Relaxed structures from a DFT study of the gas-phase ligand exchange ScBr3 + In(CH3)3 → Sc(CH3)Br2 + In(CH3)2Br

They can include metastable forms and fragments. Learned potentials proposed many of the starting structures.

The products' complex (3 Br, 3 C, 9 H, 1 In and 1 Sc atoms, singlet), relaxed in ωB97X-D3(BJ):
17
pbc="F F F"
Sc -0.663 1.639 -0.642
Br 0.61 -0.253 -1.837
Br -3.057 1.674 -1.146
Br -0.134 0.85 1.751
In 0.2 -1.552 0.518
C 0.275 3.512 -1.021
H 0.165 3.799 -2.083
H 1.355 3.473 -0.785
H -0.183 4.31 -0.409
C 2.174 -2.056 1.083
H 2.21 -2.364 2.138
H 2.813 -1.173 0.945
H 2.558 -2.877 0.46
C -1.811 -2.169 0.289
H -2.402 -1.325 -0.096
H -1.88 -3.005 -0.422
H -2.23 -2.484 1.256

An intermediate (3 Br, 3 C, 9 H, 1 In and 1 Sc atoms, singlet), relaxed in ωB97X-D3(BJ):
17
pbc="F F F"
Sc -2.08 0.01 1.082
Br -3.09 1.391 2.809
Br -3.598 -1.139 -0.426
Br -0.371 -1.588 2.024
In 0.779 -0.362 -0.136
C -0.797 1.364 -0.17
H -1.75 1.334 -0.746
H -0.924 2.052 0.691
H -0.113 1.899 -0.844
C 0.314 -1.711 -1.716
H 0.505 -1.243 -2.694
H -0.748 -1.99 -1.663
H 0.925 -2.622 -1.641
C 2.504 0.529 0.736
H 2.983 1.23 0.035
H 2.217 1.082 1.643
H 3.242 -0.237 1.015

The reactants' complex (3 Br, 3 C, 9 H, 1 In and 1 Sc atoms, singlet), relaxed in ωB97X-D3(BJ):
17
pbc="F F F"
Sc 1.011 2.881 -1.265
Br -1.119 3.776 -2.039
Br 2.555 2.114 -2.988
Br 1.996 3.967 0.683
In -0.391 -1.138 0.502
C 0.306 0.791 -0.324
H 0.035 0.729 -1.393
H -0.273 1.555 0.223
H 1.393 0.831 -0.143
C 1.202 -2.437 1.057
H 1.805 -1.962 1.846
H 0.842 -3.409 1.424
H 1.861 -2.605 0.191
C -2.516 -1.27 0.552
H -2.868 -2.26 0.873
H -2.925 -1.051 -0.446
H -2.914 -0.513 1.246
